Calculated properties

bare Mo(110), reaction MoOCl4 → MoOCl3* + Cl* at a full inhibitor layer of trimethoxy(propyl)silane (bound by Si(nPr)(OMe)3 → SiC5H13O2* + CH2O* + ½ H2; 2.0 per nm²), less one molecule per cell,, 1.54 nm² cell
functional: r²SCAN+rVV10
remark: not checked against measurements
reaction energy from the separated reactants to the adsorbed products: -7.64 eV

dissociation of BH2N(C(CH3)(NCH3))(CH3)* into BHN(C(CH3)(NCH3))(CH3)* and H* on Ru(0001)
functional: r²SCAN+rVV10//rev-vdW-DF2
remark: not checked against measurements
reaction energy at infinite separation of the adsorbed species: -0.11 eV

the reaction SiBrI2* → SiI2* + Br* on Si-terminated C49-TiSi2(021) (axes a < c < b)
functional: rev-vdW-DF2
remark: not checked against measurements; the surface itself rearranges; an adsorbate has partly split
reaction energy at infinite separation of the adsorbed species: -0.50 eV

H atom transfer from adsorbed CH3CHCH2 to the Si-terminated NiSi2(111) surface, leaving CH3CHCH*
functional: RPBE//rev-vdW-DF2
remark: not checked against measurements
reaction energy at infinite separation of the adsorbed species: 0.08 eV

reaction Rh(CH2CHCHCH2)(Cp)* + H* → Rh(CH2CHCHCH2)* + CpH* on Rh(111)
functional: rev-vdW-DF2
remark: this method puts whole depositions too far uphill
reaction energy at infinite separation of the adsorbed species: 0.04 eV

surface reaction BCl* + H* → HCl* + B* on the Ir(111) surface
functional: rev-vdW-DF2
remark: not checked against measurements
reaction energy at infinite separation of the adsorbed species: 1.80 eV

amorphous SiO2 with 4.1 OH/nm², reaction O-[C3H9Si]* + Hf(MeCp)2Me(OMe) → O-Hf(MeCp)2(OMe)* + [C3H9Si]Me (Hf(MeCp)2Me(OMe) = methoxo(methyl)bis(methylcyclopentadienyl)hafnium) at a full inhibitor layer of (dimethylamino)trimethylsilane (bound by SiMe3(NMe2) + H* → SiC3H9* + C2H7N; 2.8 per nm²), less one molecule per cell,, 1.45 nm² periodic slab model
functional: ωB97M-V//r²SCAN+rVV10
remark: not checked against measurements; a spectator ligand has slipped on or left its metal; one patch of a glass that a learned potential made; the slab has a lower form
reaction energy from the separated reactants to the adsorbed products: 0.42 eV